DFT results

HSE06 run on Ru2O5 (C2/m), neutral O vacancy (site 2 of 3), 28-atom cell, O-rich (remark: doubtful: it includes the strain energy of another functional's geometry) finished: formation energy E_f = 2.73 eV
PBEsol run on VMn2Al5 (I4/mmm), (100) surface, 9.5 Å film finished: average nearest-neighbour interatomic distance = 2.557 angstrom, vertical distance between the film's topmost and bottommost nuclei = 7.833 angstrom, minimum distance between any two atoms = 2.491 angstrom
r²SCAN run on AlZr3C2 MAX phase, Ge on the C site, 1/12 substitution finished: near-Fermi-level density of states (DOS, window half-width ≈ 0.4 eV) = 0.298 states/eV per atom
r²SCAN run on orthorhombic SnPb3Se4 (Cmmm), Bi on the Pb site (site 2 of 2), 8.33% Bi doping finished: a-axis lattice constant = 8.762 angstrom, b-axis length = 12.27 angstrom, lattice parameter c = 4.298 angstrom, mean dopant–neighbour distance over the 6 closest atoms = 2.993 angstrom, relative change in volume per atom = -0.248 %